{"compound": "MnAuO3", "space_group": "P21/m", "system": "(100) surface, 4.4 Å film", "method": "r2SCAN+rVV10", "remark": "not the ground state", "net magnetization [μB/atom]": 0.80}